[DFT (r2SCAN)] orthorhombic Cu₂SiTe₄Zn (Aem2, orthorhombic): calculated band-gap energy = 0.0 eV; vs measured: Cu2SiTe4Zn (tetragonal, I-42m): band gap 1.47 eV
[rev-vdW-DF2] TaPbC2 (P3m1): mean density of states in a window of roughly ±0.4 eV centred on E_F = 0.353 states/eV per atom